Simulation summary

* Pb15Zr16MoO48 (space group P1): r2SCAN density 7.84 g/cm³, energy above competing phases 89 meV/atom, cohesive energy 6.12 eV/atom
* Cr2MnO8 (space group C2/m, #12): r²SCAN+rVV10 density 3.54 g/cm³, energy above competing phases 35 meV/atom, cohesive energy 4.84 eV/atom